Calculated properties

DFT-r2SCAN run on cesium potassium rubidium sulfide Cs2KRbS2 [P-4m2, #115] (remark: doubtful) finished: harmonic average of the effective mass of holes over crystal directions = 2.399 m_0
DFT-r2SCAN run on KMg4Sb3 [P4/mmm] finished: average volume per atom = 30.7 Å^3/atom
DFT-PBEsol run on beryllium zinc selenide BeZn4Se5 [I-4, #82] finished: average volume per atom = 21.1 Å^3/atom
DFT-PBEsol run on Ca2Sc2Si2O [I4/mmm] finished: VRH shear modulus G = 53.22 GPa, Hill-averaged Young's modulus = 129.1 GPa, elastic stiffness c11 = 170.7 GPa, elastic stiffness c12 = 51.49 GPa, elastic stiffness c13 = 31.19 GPa, elastic stiffness c33 = 119.6 GPa
DFT (LDA) run on tin lead silicide Sn2PbSi [I-42d, #122], under uniaxial strain of +2% in the [110] direction finished: N(E) within ~0.2 eV of E_F = 0.105 states/eV per atom
rigid-ion Morse (force field) run on Mg4SnSiO8 [I-4] finished: elastic stiffness c44 = 43.03 GPa, VRH Poisson's ratio = 0.380
DFT (LDA) run on CsRbTe [P4/nmm] finished: calculated energy band gap = 1.61 eV
DFT-HSE06 run on Y-Pd compound YPd7 [Fm-3m, #225] finished: N(E) within ~0.2 eV of E_F = 0.664 states/eV per atom, VRH shear modulus G = 35.44 GPa, Hill-averaged Young's modulus = 98.41 GPa, elastic stiffness c11 = 161.3 GPa, elastic stiffness c12 = 139.8 GPa, elastic stiffness c44 = 74.11 GPa
DFT-HSE06 run on hafnium molybdenum nitride HfMoN [P4/nmm, #129] finished: elastic stiffness c33 = 496.3 GPa, elastic stiffness c44 = 137.4 GPa, VRH Poisson's ratio = 0.245, polycrystalline longitudinal elastic wave velocity v_l = 6.402 km/s, S-wave velocity of the polycrystalline material = 3.721 km/s, elastic Debye temperature θ_D = 522.2 K
rVV10 run on TiHf4S6Se4 [P3m1, #156] finished: heat of formation = -1.47 eV atom⁻¹
DFT-PBEsol run on barium silver hafnium sulfide BaAg2HfS4 [I222, #23] finished: effective mass of electrons = 0.63 m_0
PET-OMAD-S (machine-learned potential) run on Nb3CN2 [I4/mmm] finished: elastic stiffness c44 = 113.5 GPa, VRH Poisson's ratio = 0.278, polycrystalline longitudinal elastic wave velocity v_l = 7.727 km/s, S-wave velocity of the polycrystalline material = 4.288 km/s, elastic Debye temperature θ_D = 644.3 K
DFT (LDA) run on Y2SiSe [P4/mmm] finished: average volume per atom = 22.8 Å^3/atom
TASK run on Y3Ni2Au [P4/mmm] finished: calculated energy band gap = 0.00 eV
rigid-ion Morse (force field) run on aluminum zirconium oxide Al2ZrO5 [Cmcm, #63], -0.5% biaxial strain parallel to (001) finished: average volume per atom = 11.2 Å^3/atom
PET-MAD-S 1.6 (machine-learned potential) run on strontium cadmium mercury arsenide Sr4CdHgAs4 [Cm, #8] finished: S-wave velocity of the polycrystalline material = 1.928 km/s, elastic Debye temperature θ_D = 208.4 K